Computed values

[LDA] Ge₅Si₃C₆ (Cm), (001)-plane biaxial strain: -1%: density of states within about 0.4 eV of the Fermi energy = 0.101 states/eV per atom